Relaxed structures from a DFT study of these cases:
- tricarbonyl(trimethylenemethane)ruthenium adsorbed on a full inhibitor layer of HCOOH (bound by HCOOH → CHO2* + ½ H2; 6.7 per nm²) on bare Cu(111)
- the reaction Ru(tmm)(CO)3 → Ru(tmm)(CO)2* + CO* (Ru(tmm)(CO)3 = tricarbonyl(trimethylenemethane)ruthenium) at a full inhibitor layer of HCOOH (bound by HCOOH → CHO2* + ½ H2; 6.7 per nm²) on bare Cu(111)
- the reaction [CHO2]* + Ru(tmm)(CO)3 → [CHO2]Ru(tmm)(CO)2* + CO (Ru(tmm)(CO)3 = tricarbonyl(trimethylenemethane)ruthenium) at a full inhibitor layer of HCOOH (bound by HCOOH → CHO2* + ½ H2; 6.7 per nm²) on bare Cu(111)
- tricarbonyl(trimethylenemethane)ruthenium adsorbed on a full inhibitor layer of HCOOH (bound by HCOOH → CHO2* + ½ H2; 6.7 per nm²), less one molecule per cell, on bare Cu(111)
- the reaction Ru(tmm)(CO)3 → Ru(tmm)(CO)2* + CO* (Ru(tmm)(CO)3 = tricarbonyl(trimethylenemethane)ruthenium) at a full inhibitor layer of HCOOH (bound by HCOOH → CHO2* + ½ H2; 6.7 per nm²), less one molecule per cell, on bare Cu(111)
- the reaction [CHO2]* + Ru(tmm)(CO)3 → [CHO2]Ru(tmm)(CO)2* + CO (Ru(tmm)(CO)3 = tricarbonyl(trimethylenemethane)ruthenium) at a full inhibitor layer of HCOOH (bound by HCOOH → CHO2* + ½ H2; 6.7 per nm²), less one molecule per cell, on bare Cu(111)

They can include metastable forms and reference structures, such as a clean host or a free molecule. Learned potentials proposed many of the starting structures, and made any amorphous part.

A slab (C17Cu108H16O23Ru), relaxed in r2SCAN+rVV10 with the first 54 atoms held:
165
Lattice="13.0813 0 0 -6.5407 11.3288 0 0 0 27.5" pbc="T T F"
Cu 2.907 0 6
Cu 7.267 0 6
Cu 11.628 0 6
Cu 0.727 1.259 6
Cu 5.087 1.259 6
Cu 9.448 1.259 6
Cu -1.454 2.518 6
Cu 2.907 2.518 6
Cu 7.267 2.518 6
Cu 0.727 3.776 6
Cu 5.087 3.776 6
Cu 9.448 3.776 6
Cu -1.454 5.035 6
Cu 2.907 5.035 6
Cu 7.267 5.035 6
Cu -3.634 6.294 6
Cu 0.727 6.294 6
Cu 5.087 6.294 6
Cu -1.454 7.553 6
Cu 2.907 7.553 6
Cu 7.267 7.553 6
Cu -3.634 8.811 6
Cu 0.727 8.811 6
Cu 5.087 8.811 6
Cu -5.814 10.07 6
Cu -1.453 10.07 6
Cu 2.907 10.07 6
Cu 1.454 0 8.055
Cu 5.814 0 8.055
Cu 10.174 0 8.055
Cu -0.727 1.259 8.055
Cu 3.634 1.259 8.055
Cu 7.994 1.259 8.055
Cu 1.454 2.518 8.055
Cu 5.814 2.518 8.055
Cu 10.174 2.518 8.055
Cu -0.727 3.776 8.055
Cu 3.634 3.776 8.055
Cu 7.994 3.776 8.055
Cu -2.907 5.035 8.055
Cu 1.454 5.035 8.055
Cu 5.814 5.035 8.055
Cu -0.727 6.294 8.055
Cu 3.634 6.294 8.055
Cu 7.994 6.294 8.055
Cu -2.907 7.553 8.055
Cu 1.454 7.553 8.055
Cu 5.814 7.553 8.055
Cu -5.087 8.811 8.055
Cu -0.727 8.811 8.055
Cu 3.634 8.811 8.055
Cu -2.907 10.07 8.055
Cu 1.454 10.07 8.055
Cu 5.814 10.07 8.055
Cu 2.157 1.244 10.094
Cu 6.531 1.231 10.135
Cu 10.893 1.236 10.085
Cu -0.02 2.501 10.11
Cu 4.367 2.507 10.098
Cu 8.722 2.486 10.114
Cu 6.535 3.732 10.084
Cu 2.162 3.762 10.085
Cu 10.894 3.762 10.085
Cu 0.004 5.025 10.129
Cu 4.342 5.018 10.12
Cu 8.692 5.019 10.081
Cu -2.181 6.293 10.096
Cu 2.177 6.269 10.137
Cu 6.509 6.28 10.1
Cu 8.712 7.539 10.096
Cu 4.353 7.552 10.091
Cu -2.189 8.795 10.126
Cu 2.169 8.793 10.142
Cu 6.534 8.792 10.112
Cu -4.342 10.078 10.106
Cu 4.352 10.067 10.105
Cu -2.175 11.309 10.137
Cu 2.149 11.3 10.091
Cu 6.555 11.289 10.093
Cu -0.012 7.533 10.16
Cu -0.013 10.029 10.159
Cu 0.707 1.227 12.135
Cu 9.46 1.197 12.109
Cu 2.893 2.498 12.052
Cu 7.319 2.469 12.15
Cu 11.549 2.519 12.114
Cu 0.691 3.707 12.142
Cu 9.388 3.742 12.092
Cu 5.101 3.76 12.135
Cu -1.397 5.027 12.086
Cu 7.21 5.011 12.081
Cu 5.022 6.309 12.132
Cu 9.385 6.287 12.084
Cu 2.926 7.531 12.135
Cu 7.227 7.469 12.124
Cu -3.671 8.804 12.118
Cu 5.103 8.853 12.123
Cu -5.769 10.017 12.137
Cu 2.923 10.071 12.133
Cu 5.152 11.311 12.093
Cu 2.899 0.045 12.16
Cu 5.095 1.29 12.158
Cu 2.887 4.945 12.165
Cu 0.731 6.258 12.189
Cu -1.506 7.543 12.181
Cu 0.763 8.769 12.224
Cu -1.488 10.048 12.183
Cu 0.678 11.292 12.153
O -2.803 5.002 13.506
O 6.132 4.512 13.834
O 12.688 0.562 13.853
O 3.965 6.956 13.906
O -4.738 9.366 13.91
O 3.022 11.279 13.868
O 2.794 0.791 14.026
O 2.952 4.231 14.048
O 7.338 0.011 14.124
O 4.901 1.572 14.102
O 11.352 2.346 14.111
O 7.584 2.827 14.115
O 0.835 3.475 14.101
O 7.385 7.351 14.116
O -1.871 7.677 14.144
O 4.99 8.937 14.122
O -1.704 9.918 14.133
O 0.814 6.319 14.162
O 1.147 8.541 14.176
C 3.823 1.211 14.626
C 12.034 1.403 14.555
C 6.855 3.739 14.553
C 1.915 3.819 14.633
C 4.485 7.897 14.59
C 7.876 8.395 14.588
C 1.95 11.322 14.571
C 1.038 7.414 14.728
C -1.843 8.813 14.7
C -2.825 5.087 14.804
H -1.847 5.07 15.298
O 9.199 5.18 15.415
H 12.086 1.264 15.644
H 6.831 3.916 15.634
H 8.63 0.019 15.66
H 3.754 1.286 15.721
H 1.969 3.735 15.729
H 4.482 7.764 15.681
H 7.92 8.495 15.682
H 1.151 7.39 15.822
H -1.954 8.824 15.794
C 4.013 5.282 16.754
H 8.355 2.613 16.906
O 4.587 4.32 16.878
H 10.757 3.091 17.106
Ru 9.039 5.301 17.582
C 7.453 6.309 17.582
O 6.481 6.931 17.646
C 8.181 3.219 17.791
C -2.912 6.772 17.845
C 10.548 3.691 17.987
O -2.204 7.658 18.068
H 7.189 3.173 18.222
C 9.285 3.536 18.634
H -1.679 4.002 18.574
C 9.002 4.555 19.617
H 8.024 4.558 20.084
H 9.814 4.905 20.242

A slab (C16Cu108H16O22Ru), relaxed in r2SCAN+rVV10 with the first 54 atoms held:
163
Lattice="13.0813 0 0 -6.5407 11.3288 0 0 0 27.5" pbc="T T F"
Cu 2.907 0 6
Cu 7.267 0 6
Cu 11.628 0 6
Cu 0.727 1.259 6
Cu 5.087 1.259 6
Cu 9.448 1.259 6
Cu -1.454 2.518 6
Cu 2.907 2.518 6
Cu 7.267 2.518 6
Cu 0.727 3.776 6
Cu 5.087 3.776 6
Cu 9.448 3.776 6
Cu -1.454 5.035 6
Cu 2.907 5.035 6
Cu 7.267 5.035 6
Cu -3.634 6.294 6
Cu 0.727 6.294 6
Cu 5.087 6.294 6
Cu -1.454 7.553 6
Cu 2.907 7.553 6
Cu 7.267 7.553 6
Cu -3.634 8.811 6
Cu 0.727 8.811 6
Cu 5.087 8.811 6
Cu -5.814 10.07 6
Cu -1.453 10.07 6
Cu 2.907 10.07 6
Cu 1.454 0 8.055
Cu 5.814 0 8.055
Cu 10.174 0 8.055
Cu -0.727 1.259 8.055
Cu 3.634 1.259 8.055
Cu 7.994 1.259 8.055
Cu 1.454 2.518 8.055
Cu 5.814 2.518 8.055
Cu 10.174 2.518 8.055
Cu -0.727 3.776 8.055
Cu 3.634 3.776 8.055
Cu 7.994 3.776 8.055
Cu -2.907 5.035 8.055
Cu 1.454 5.035 8.055
Cu 5.814 5.035 8.055
Cu -0.727 6.294 8.055
Cu 3.634 6.294 8.055
Cu 7.994 6.294 8.055
Cu -2.907 7.553 8.055
Cu 1.454 7.553 8.055
Cu 5.814 7.553 8.055
Cu -5.087 8.811 8.055
Cu -0.727 8.811 8.055
Cu 3.634 8.811 8.055
Cu -2.907 10.07 8.055
Cu 1.454 10.07 8.055
Cu 5.814 10.07 8.055
Cu 2.157 1.244 10.095
Cu 6.531 1.231 10.137
Cu 10.893 1.238 10.087
Cu -0.018 2.502 10.115
Cu 4.366 2.506 10.096
Cu 8.72 2.486 10.117
Cu 6.536 3.731 10.083
Cu 2.159 3.763 10.084
Cu 10.895 3.762 10.087
Cu 0.004 5.024 10.134
Cu 4.342 5.018 10.113
Cu 8.693 5.018 10.08
Cu -2.18 6.292 10.098
Cu 2.176 6.272 10.135
Cu 6.51 6.279 10.097
Cu 8.713 7.539 10.096
Cu 4.354 7.553 10.091
Cu -2.19 8.795 10.127
Cu 2.169 8.794 10.143
Cu 6.533 8.793 10.112
Cu -4.342 10.077 10.106
Cu 4.352 10.067 10.106
Cu -2.175 11.309 10.137
Cu 2.149 11.3 10.091
Cu 6.555 11.29 10.094
Cu -0.013 7.534 10.159
Cu -0.013 10.031 10.158
Cu 2.892 2.501 12.05
Cu 0.708 1.227 12.138
Cu 9.46 1.199 12.111
Cu 11.552 2.52 12.119
Cu 9.389 3.741 12.093
Cu 5.099 3.759 12.125
Cu -1.397 5.026 12.093
Cu 7.216 5.008 12.078
Cu 5.023 6.307 12.125
Cu 9.386 6.283 12.083
Cu 2.927 7.534 12.137
Cu 7.226 7.466 12.119
Cu -3.673 8.803 12.12
Cu 5.102 8.853 12.128
Cu -5.771 10.016 12.137
Cu 2.923 10.073 12.134
Cu 5.152 11.312 12.095
Cu 2.896 0.044 12.159
Cu 5.091 1.289 12.159
Cu 7.318 2.47 12.158
Cu 0.694 3.707 12.156
Cu 2.888 4.95 12.153
Cu 0.731 6.259 12.188
Cu -1.507 7.541 12.182
Cu 0.762 8.771 12.223
Cu -1.488 10.047 12.183
Cu 0.678 11.294 12.154
O -2.809 4.996 13.51
O 6.116 4.526 13.81
O 12.696 0.562 13.854
O 3.922 6.97 13.904
O -4.726 9.346 13.91
O 3.024 11.282 13.871
O 2.788 0.747 14.034
O 2.989 4.227 14.024
O 7.34 0.013 14.125
O 4.884 1.558 14.102
O 11.37 2.353 14.116
O 7.537 2.825 14.131
O 0.871 3.479 14.12
O 7.38 7.338 14.109
O -1.877 7.672 14.144
O 4.995 8.924 14.13
O -1.699 9.912 14.132
O 0.812 6.32 14.16
O 1.125 8.546 14.177
C 6.805 3.74 14.55
C 3.814 1.178 14.629
C 12.048 1.406 14.558
C 1.96 3.827 14.632
C 4.48 7.887 14.591
C 7.879 8.377 14.584
C 1.951 11.325 14.572
C 1.02 7.418 14.726
C -1.846 8.808 14.7
C -2.864 5.088 14.806
H -1.898 5.089 15.325
O 9.143 5.168 15.391
H 12.102 1.266 15.646
H 6.744 3.913 15.631
H 8.63 0.022 15.662
H 3.75 1.244 15.725
H 2.038 3.758 15.728
H 4.506 7.733 15.679
H 7.921 8.473 15.679
H 1.119 7.397 15.823
H -1.961 8.82 15.793
H 8.38 2.581 16.903
H 10.751 3.181 17.186
C 7.247 6.207 17.48
O 6.226 6.745 17.502
Ru 8.899 5.311 17.551
C 8.146 3.191 17.77
C -3.154 6.852 17.824
C 10.476 3.789 18.044
O -2.51 7.784 18.055
H 7.142 3.101 18.168
C 9.2 3.582 18.645
H -1.79 4.156 18.656
C 8.826 4.603 19.596
H 7.833 4.562 20.029
H 9.595 5.01 20.242

A slab (C16Cu108H15O21Ru), relaxed in r2SCAN+rVV10 with the first 54 atoms held:
161
Lattice="13.0813 0 0 -6.5407 11.3288 0 0 0 27.5" pbc="T T F"
Cu 2.907 0 6
Cu 7.267 0 6
Cu 11.628 0 6
Cu 0.727 1.259 6
Cu 5.087 1.259 6
Cu 9.448 1.259 6
Cu -1.454 2.518 6
Cu 2.907 2.518 6
Cu 7.267 2.518 6
Cu 0.727 3.776 6
Cu 5.087 3.776 6
Cu 9.448 3.776 6
Cu -1.454 5.035 6
Cu 2.907 5.035 6
Cu 7.267 5.035 6
Cu -3.634 6.294 6
Cu 0.727 6.294 6
Cu 5.087 6.294 6
Cu -1.454 7.553 6
Cu 2.907 7.553 6
Cu 7.267 7.553 6
Cu -3.634 8.811 6
Cu 0.727 8.811 6
Cu 5.087 8.811 6
Cu -5.814 10.07 6
Cu -1.453 10.07 6
Cu 2.907 10.07 6
Cu 1.454 0 8.055
Cu 5.814 0 8.055
Cu 10.174 0 8.055
Cu -0.727 1.259 8.055
Cu 3.634 1.259 8.055
Cu 7.994 1.259 8.055
Cu 1.454 2.518 8.055
Cu 5.814 2.518 8.055
Cu 10.174 2.518 8.055
Cu -0.727 3.776 8.055
Cu 3.634 3.776 8.055
Cu 7.994 3.776 8.055
Cu -2.907 5.035 8.055
Cu 1.454 5.035 8.055
Cu 5.814 5.035 8.055
Cu -0.727 6.294 8.055
Cu 3.634 6.294 8.055
Cu 7.994 6.294 8.055
Cu -2.907 7.553 8.055
Cu 1.454 7.553 8.055
Cu 5.814 7.553 8.055
Cu -5.087 8.811 8.055
Cu -0.727 8.811 8.055
Cu 3.634 8.811 8.055
Cu -2.907 10.07 8.055
Cu 1.454 10.07 8.055
Cu 5.814 10.07 8.055
Cu 2.155 1.241 10.099
Cu 6.529 1.246 10.118
Cu 10.905 1.245 10.076
Cu -0.027 2.501 10.121
Cu 4.363 2.503 10.105
Cu 8.718 2.52 10.101
Cu 6.533 3.736 10.083
Cu 2.154 3.758 10.088
Cu 10.895 3.768 10.114
Cu -0.005 5.021 10.141
Cu 4.342 5.017 10.114
Cu 8.69 5.027 10.082
Cu -2.182 6.286 10.128
Cu 2.173 6.261 10.131
Cu 6.51 6.286 10.098
Cu 8.717 7.533 10.113
Cu 4.351 7.553 10.088
Cu -2.191 8.797 10.139
Cu 2.158 8.772 10.106
Cu 6.536 8.792 10.114
Cu -0.019 10.021 10.134
Cu -4.34 10.077 10.106
Cu 4.364 10.063 10.088
Cu -2.173 11.309 10.14
Cu 2.165 11.307 10.056
Cu 6.549 11.291 10.097
Cu -0.021 7.526 10.163
Cu 0.69 1.21 12.131
Cu 9.439 1.201 12.058
Cu 2.904 2.486 12.061
Cu 0.688 3.686 12.148
Cu 5.099 3.748 12.13
Cu 9.396 3.786 12.117
Cu -1.433 5.015 12.145
Cu 7.181 5.013 12.064
Cu 5.012 6.317 12.126
Cu 9.391 6.258 12.12
Cu 2.919 7.542 12.116
Cu 7.213 7.482 12.131
Cu -3.668 8.808 12.125
Cu 5.079 8.873 12.131
Cu -5.779 10.028 12.123
Cu 2.903 10.087 12.066
Cu 0.758 11.294 12.088
Cu 5.089 11.315 12.112
Cu 2.916 0.04 12.162
Cu 5.143 1.265 12.173
Cu 7.333 2.45 12.162
Cu 11.511 2.502 12.151
Cu 2.886 4.941 12.151
Cu 0.737 6.262 12.176
Cu -1.511 7.548 12.199
Cu 0.77 8.8 12.205
Cu -1.432 10.07 12.196
O 6.112 4.514 13.828
O 12.75 0.511 13.876
O 9.305 5.108 13.861
O 3.946 6.977 13.912
O -4.687 9.369 13.912
O 2.842 0.783 14.035
O 2.999 4.173 14.011
O 4.974 1.49 14.136
O 11.273 2.176 14.144
O 7.5 2.779 14.134
O 0.888 3.403 14.097
O -1.554 4.977 14.112
O 0.949 6.329 14.127
O 7.309 7.419 14.135
O -1.925 7.758 14.149
O 1.074 8.572 14.149
O 4.895 8.996 14.142
O -1.575 9.978 14.179
C 6.819 3.734 14.549
C 3.877 1.164 14.646
C 12.082 1.336 14.581
C 1.969 3.761 14.615
C -2.704 5.05 14.561
C 4.409 7.941 14.597
C 7.853 8.442 14.593
C 1.062 7.437 14.694
C -1.827 8.877 14.715
H 9.139 0.576 14.773
H 7.32 0.275 14.883
C 8.306 0.144 15.317
H 6.819 3.946 15.626
H -2.839 5.059 15.649
H 3.801 1.237 15.741
H 12.229 1.278 15.669
H 2.043 3.691 15.71
H 4.364 7.826 15.69
H 7.874 8.568 15.686
H 1.166 7.424 15.791
H -1.984 8.882 15.806
C 1.995 10.391 16.217
H 4.13 10.742 16.34
H -0.114 10.145 16.618
C 3.258 10.408 16.889
C 0.877 10.059 17.046
O 10.31 3.048 17.228
C 9.57 2.179 17.333
Ru 8.367 0.703 17.492
C 6.734 1.69 17.487
O 5.729 2.24 17.453
H 3.439 9.686 17.677
H 1.004 9.325 17.834
C 8.524 0.483 19.385
O 8.616 0.308 20.513

A slab (C16Cu108H15O21Ru), relaxed in r2SCAN+rVV10 with the first 54 atoms held:
161
Lattice="13.0813 0 0 -6.5407 11.3288 0 0 0 27.5" pbc="T T F"
Cu 2.907 0 6
Cu 7.267 0 6
Cu 11.628 0 6
Cu 0.727 1.259 6
Cu 5.087 1.259 6
Cu 9.448 1.259 6
Cu -1.454 2.518 6
Cu 2.907 2.518 6
Cu 7.267 2.518 6
Cu 0.727 3.776 6
Cu 5.087 3.776 6
Cu 9.448 3.776 6
Cu -1.454 5.035 6
Cu 2.907 5.035 6
Cu 7.267 5.035 6
Cu -3.634 6.294 6
Cu 0.727 6.294 6
Cu 5.087 6.294 6
Cu -1.454 7.553 6
Cu 2.907 7.553 6
Cu 7.267 7.553 6
Cu -3.634 8.811 6
Cu 0.727 8.811 6
Cu 5.087 8.811 6
Cu -5.814 10.07 6
Cu -1.453 10.07 6
Cu 2.907 10.07 6
Cu 1.454 0 8.055
Cu 5.814 0 8.055
Cu 10.174 0 8.055
Cu -0.727 1.259 8.055
Cu 3.634 1.259 8.055
Cu 7.994 1.259 8.055
Cu 1.454 2.518 8.055
Cu 5.814 2.518 8.055
Cu 10.174 2.518 8.055
Cu -0.727 3.776 8.055
Cu 3.634 3.776 8.055
Cu 7.994 3.776 8.055
Cu -2.907 5.035 8.055
Cu 1.454 5.035 8.055
Cu 5.814 5.035 8.055
Cu -0.727 6.294 8.055
Cu 3.634 6.294 8.055
Cu 7.994 6.294 8.055
Cu -2.907 7.553 8.055
Cu 1.454 7.553 8.055
Cu 5.814 7.553 8.055
Cu -5.087 8.811 8.055
Cu -0.727 8.811 8.055
Cu 3.634 8.811 8.055
Cu -2.907 10.07 8.055
Cu 1.454 10.07 8.055
Cu 5.814 10.07 8.055
Cu 2.159 1.247 10.11
Cu 6.528 1.245 10.118
Cu 10.905 1.243 10.075
Cu -0.029 2.498 10.119
Cu 4.361 2.503 10.11
Cu 8.719 2.519 10.102
Cu 6.534 3.736 10.083
Cu 2.151 3.756 10.088
Cu 10.894 3.767 10.114
Cu -0.007 5.021 10.14
Cu 4.345 5.017 10.11
Cu 8.69 5.028 10.083
Cu -2.183 6.286 10.127
Cu 2.171 6.263 10.123
Cu 6.51 6.286 10.099
Cu 8.716 7.535 10.113
Cu 4.352 7.554 10.086
Cu -2.191 8.798 10.139
Cu 2.156 8.775 10.104
Cu 6.536 8.792 10.117
Cu -0.019 10.021 10.137
Cu -4.34 10.08 10.108
Cu 4.365 10.062 10.09
Cu -2.173 11.309 10.143
Cu 2.165 11.308 10.056
Cu 6.55 11.291 10.1
Cu -0.022 7.527 10.163
Cu 0.689 1.211 12.134
Cu 9.439 1.198 12.058
Cu 2.907 2.503 12.084
Cu 11.508 2.499 12.149
Cu 0.676 3.684 12.144
Cu 5.108 3.752 12.128
Cu 9.395 3.787 12.117
Cu -1.435 5.015 12.145
Cu 2.881 4.955 12.131
Cu 7.183 5.015 12.065
Cu 5.011 6.317 12.127
Cu 9.391 6.26 12.12
Cu 2.916 7.541 12.107
Cu 7.214 7.482 12.132
Cu -3.665 8.811 12.124
Cu 5.076 8.868 12.135
Cu -5.778 10.027 12.128
Cu 2.903 10.084 12.066
Cu 0.759 11.291 12.09
Cu 5.091 11.312 12.114
Cu 2.916 0.049 12.169
Cu 5.143 1.264 12.175
Cu 7.334 2.448 12.16
Cu 0.737 6.259 12.173
Cu -1.51 7.546 12.198
Cu 0.77 8.797 12.21
Cu -1.431 10.068 12.2
O 6.116 4.506 13.833
O 12.728 0.505 13.884
O 3.005 4.027 13.944
O 9.306 5.102 13.86
O 3.98 6.926 13.913
O -4.698 9.371 13.912
O 2.853 0.748 14.055
O 4.981 1.471 14.138
O 11.248 2.17 14.14
O 7.506 2.771 14.131
O 0.856 3.397 14.106
O -1.553 4.975 14.112
O 0.98 6.306 14.125
O 7.314 7.412 14.137
O -1.922 7.748 14.148
O 4.887 8.965 14.146
O 1.079 8.551 14.154
O -1.563 9.967 14.184
C 6.825 3.724 14.55
C 12.054 1.33 14.583
C 1.963 3.704 14.591
C -2.703 5.046 14.561
C 4.417 7.902 14.599
C 7.854 8.438 14.594
C 3.89 1.137 14.656
C 1.084 7.414 14.695
C -1.818 8.865 14.718
H 9.096 0.556 14.773
H 7.274 0.277 14.9
C 8.262 0.135 15.326
H 6.826 3.932 15.628
H -2.839 5.056 15.65
H 12.192 1.272 15.673
H 2.061 3.673 15.686
H 4.362 7.79 15.692
H 7.884 8.56 15.687
H 3.824 1.207 15.752
H 1.192 7.398 15.792
H -1.972 8.867 15.809
C 1.948 10.38 16.224
H 4.088 10.706 16.324
H -0.159 10.16 16.647
C 3.218 10.382 16.881
C 0.835 10.06 17.064
O 10.308 3.027 17.215
C 9.564 2.163 17.324
Ru 8.351 0.695 17.498
C 6.73 1.698 17.504
O 5.729 2.257 17.476
H 3.399 9.659 17.669
H 0.961 9.325 17.851
C 8.525 0.477 19.391
O 8.629 0.3 20.517

A slab (C16Cu108H15O21Ru), relaxed in r2SCAN+rVV10 with the first 54 atoms held:
161
Lattice="13.0813 0 0 -6.5407 11.3288 0 0 0 27.5" pbc="T T F"
Cu 2.907 0 6
Cu 7.267 0 6
Cu 11.628 0 6
Cu 0.727 1.259 6
Cu 5.087 1.259 6
Cu 9.448 1.259 6
Cu -1.454 2.518 6
Cu 2.907 2.518 6
Cu 7.267 2.518 6
Cu 0.727 3.776 6
Cu 5.087 3.776 6
Cu 9.448 3.776 6
Cu -1.454 5.035 6
Cu 2.907 5.035 6
Cu 7.267 5.035 6
Cu -3.634 6.294 6
Cu 0.727 6.294 6
Cu 5.087 6.294 6
Cu -1.454 7.553 6
Cu 2.907 7.553 6
Cu 7.267 7.553 6
Cu -3.634 8.811 6
Cu 0.727 8.811 6
Cu 5.087 8.811 6
Cu -5.814 10.07 6
Cu -1.453 10.07 6
Cu 2.907 10.07 6
Cu 1.454 0 8.055
Cu 5.814 0 8.055
Cu 10.174 0 8.055
Cu -0.727 1.259 8.055
Cu 3.634 1.259 8.055
Cu 7.994 1.259 8.055
Cu 1.454 2.518 8.055
Cu 5.814 2.518 8.055
Cu 10.174 2.518 8.055
Cu -0.727 3.776 8.055
Cu 3.634 3.776 8.055
Cu 7.994 3.776 8.055
Cu -2.907 5.035 8.055
Cu 1.454 5.035 8.055
Cu 5.814 5.035 8.055
Cu -0.727 6.294 8.055
Cu 3.634 6.294 8.055
Cu 7.994 6.294 8.055
Cu -2.907 7.553 8.055
Cu 1.454 7.553 8.055
Cu 5.814 7.553 8.055
Cu -5.087 8.811 8.055
Cu -0.727 8.811 8.055
Cu 3.634 8.811 8.055
Cu -2.907 10.07 8.055
Cu 1.454 10.07 8.055
Cu 5.814 10.07 8.055
Cu 2.181 1.236 10.063
Cu 10.875 1.244 10.082
Cu -0.001 2.513 10.085
Cu 4.377 2.501 10.089
Cu 8.705 2.494 10.135
Cu 6.538 3.744 10.075
Cu 2.167 3.782 10.081
Cu 10.896 3.757 10.106
Cu 4.337 5.019 10.088
Cu 8.698 5.015 10.081
Cu -2.175 6.269 10.131
Cu 6.533 6.297 10.082
Cu 4.328 7.542 10.065
Cu 8.719 7.511 10.099
Cu -2.171 8.789 10.097
Cu 6.555 8.795 10.084
Cu -4.371 10.071 10.113
Cu 4.337 10.079 10.089
Cu 6.531 11.297 10.098
Cu 6.524 1.235 10.155
Cu -0.004 5.025 10.153
Cu 2.17 6.291 10.161
Cu -0.016 7.532 10.163
Cu 2.152 8.804 10.162
Cu -0.016 10.035 10.164
Cu -2.176 11.3 10.15
Cu 2.169 11.31 10.157
Cu 2.907 2.494 12.013
Cu -3.677 8.781 12.037
Cu 5.095 8.801 12.007
Cu 0.748 1.229 12.058
Cu 11.634 2.487 12.077
Cu 5.071 3.767 12.094
Cu 9.415 3.785 12.104
Cu 7.206 5.03 12.053
Cu 5.07 6.321 12.053
Cu 9.399 6.253 12.132
Cu 5.087 11.319 12.103
Cu 5.037 1.264 12.201
Cu 9.433 1.289 12.182
Cu 7.254 2.51 12.178
Cu 0.754 3.702 12.153
Cu -1.426 4.957 12.178
Cu 2.926 4.994 12.166
Cu 0.725 6.262 12.188
Cu -1.528 7.504 12.185
Cu 2.951 7.532 12.186
Cu 7.256 7.526 12.163
Cu 0.723 8.764 12.232
Cu -1.515 10.024 12.197
Cu 7.23 10.033 12.186
Cu 2.941 10.065 12.196
Cu -3.695 11.307 12.16
Cu 0.703 11.297 12.163
O 11.916 1.207 13.79
O 6.013 4.696 13.765
O 9.247 5.045 13.85
C 7.229 0.041 13.992
O 2.636 0.476 14.064
O 4.629 1.522 14.141
O 1.081 3.407 14.071
O 3.02 4.558 14.092
O 0.766 6.331 14.145
O -2.068 7.634 14.123
O 7.328 7.602 14.141
O 3.632 7.703 14.076
O 6.948 9.825 14.142
O 3.461 9.948 14.135
O 9.735 1.526 14.177
O 7.216 2.855 14.17
O -1.643 4.684 14.153
O 0.789 8.575 14.224
O -1.829 9.868 14.166
C 6.59 3.86 14.541
C 10.908 1.366 14.558
C 2.064 3.95 14.637
C -2.795 4.877 14.577
C 3.692 8.825 14.646
C 3.584 1.047 14.658
C 0.796 7.428 14.742
C 7.122 8.711 14.697
C -2.058 8.757 14.694
O 7.21 0.155 15.124
H 11.117 1.376 15.636
H 6.516 4.07 15.616
H 3.482 1.159 15.747
H 2.103 3.865 15.734
H 10.123 4.886 15.662
H 3.985 8.816 15.708
H 0.833 7.383 15.843
H 7.088 8.704 15.799
H -2.278 8.758 15.773
H 2.138 9.528 16.999
C 8.518 2.03 17.125
O 9.289 2.885 17.143
H -0.303 9.314 17.145
Ru 7.255 0.634 17.256
C 5.769 1.791 17.314
O 4.872 2.499 17.456
C 2.105 10.277 17.784
C -0.305 10.071 17.922
H 3.053 10.584 18.206
H -1.236 10.221 18.454
C 0.923 10.386 18.571
C 7.407 0.269 19.362
H 8.323 0.627 19.817
H 6.504 0.473 19.923
